{"compound": "LaSF(11-20) slab", "space_group": "P-6m2", "system": "16.4 Å slab", "method": "SevenNet-0 (machine-learned potential)", "surface energy γ [J/m^2]": 0.72}
{"compound": "Nb2Ni", "space_group": "I4/mcm", "system": "(100) surface, 6.2 Å film", "method": "r2SCAN meta-GGA", "surface energy γ [J/m^2]": 2.72}
{"compound": "perovskite BiInO₃(100) slab", "space_group": "Pna2₁", "system": "8.9 Å slab", "method": "MACE-MPA-0 (machine-learned potential)", "surface energy γ [J/m^2]": 0.72}
{"compound": "Zr2NbPd", "space_group": "P4/mmm", "system": "(110) surface, 7.1 Å film", "method": "HSE06 hybrid DFT", "remark": "doubtful: it includes the strain energy of another functional's geometry", "surface energy γ [J/m^2]": 2.00}
{"compound": "Mn2FeSn", "space_group": "F-43m", "system": "(110) surface, 8.4 Å film", "method": "HSE06 hybrid DFT", "remark": "doubtful: it includes the strain energy of another functional's geometry", "surface energy γ [J/m^2]": 0.36}
{"compound": "BeZn3Se4", "space_group": "R3m", "system": "(11-20) surface, 5.8 Å film", "method": "GGA-PBEsol", "surface energy γ [J/m^2]": 0.44}
{"compound": "Ca₂AgCu₂(010) slab", "space_group": "C2/c", "system": "11.1 Å slab", "method": "r2SCAN meta-GGA", "surface energy γ [J/m^2]": 0.84}
{"compound": "ilmenite-type NaMnCl₃(10-11) slab", "system": "5.4 Å slab", "method": "PET-OMat-S (machine-learned potential)", "surface energy γ [J/m^2]": 0.18}
{"compound": "perovskite YGaO₃(100) slab", "space_group": "Pnma", "system": "11.1 Å slab", "method": "DFT-LDA", "remark": "doubtful: it includes the strain energy of another functional's geometry", "surface energy γ [J/m^2]": 1.58}
{"compound": "Ga₃Al₂N₂P₃(010) slab", "space_group": "Cm", "system": "3.6 Å slab", "method": "r2SCAN meta-GGA", "surface energy γ [J/m^2]": 0.70}
{"compound": "Au₃Sn₂(010) slab", "space_group": "Fdd2", "system": "10.4 Å slab", "method": "MACE-MPA-0 (machine-learned potential)", "surface energy γ [J/m^2]": 0.39}
{"compound": "WPt₂(001) slab", "space_group": "Cmcm", "system": "6.8 Å slab", "method": "GGA-PBEsol", "surface energy γ [J/m^2]": 2.26}
{"compound": "Ag₂CuAl₂(010) slab", "space_group": "Imm2", "system": "3.8 Å slab", "method": "EAM (force field)", "surface energy γ [J/m^2]": 1.18}
{"compound": "MgSc₄PdCu₂(11-20) slab", "space_group": "R-3m", "system": "9.3 Å slab", "method": "DFT-LDA", "remark": "doubtful: it includes the strain energy of another functional's geometry", "surface energy γ [J/m^2]": 1.49}
{"compound": "Ag2CuSbTe4", "space_group": "I-42m", "system": "(100) surface, 15.5 Å film", "method": "SevenNet-l3i5 (machine-learned potential)", "surface energy γ [J/m^2]": 0.26}
{"compound": "Zr2GaC", "space_group": "R3m", "system": "(11-20) surface, 4.9 Å film", "method": "HSE06 hybrid DFT", "remark": "doubtful: it includes the strain energy of another functional's geometry", "surface energy γ [J/m^2]": 2.14}
{"compound": "Zr₅Fe₄Rh(101) slab", "space_group": "P4/mmm", "system": "9.3 Å slab", "method": "GGA-PBEsol", "surface energy γ [J/m^2]": 2.56}
{"compound": "SrTe₂(100) slab", "space_group": "I4/mcm", "system": "13.8 Å slab", "method": "HSE06 hybrid DFT", "surface energy γ [J/m^2]": 0.39}
{"compound": "SrMnF₆(11-20) slab", "space_group": "R-3m", "system": "10.7 Å slab", "method": "r2SCAN+rVV10", "surface energy γ [J/m^2]": 0.40}
{"compound": "Sc₂SbSe(100) slab", "space_group": "Pnma", "system": "16.9 Å slab", "method": "r2SCAN meta-GGA", "surface energy γ [J/m^2]": 1.23}
{"compound": "EuGa₄(100) slab", "space_group": "I4/mmm", "system": "6.5 Å slab", "method": "HSE06 hybrid DFT", "remark": "doubtful: it includes the strain energy of another functional's geometry", "surface energy γ [J/m^2]": 0.74}
{"compound": "Co3Ni", "space_group": "Pmmn", "system": "(100) surface, 11.9 Å film", "method": "EAM (force field)", "surface energy γ [J/m^2]": 2.66}
{"compound": "cubic ZrN(110) slab", "system": "9.7 Å slab", "method": "r2SCAN+SOC", "surface energy γ [J/m^2]": 2.75}
{"compound": "Ta₄W₃(010) slab", "space_group": "Cm", "system": "8.0 Å slab", "method": "GGA-PBEsol", "surface energy γ [J/m^2]": 3.57}